DFT results

Co5AlIn2 (I4/mmm) / GGA-PBEsol / bulk modulus B: 169 GPa
Al₆N₂P₂SbAs (P1) / HSE (remark: doubtful) / calculated E_gap: 0.2 eV
Mg₂CdZnS₄ (Amm2) / HSE / calculated Eg^dir: 3.340 eV
La₂PdIrMg₄ (Amm2), cell parameters taken from La₂PdIrIn₄ / GGA-PBEsol / frequency of the lowest Γ-point optical mode (negative values denote imaginary frequencies): 56.78 cm-1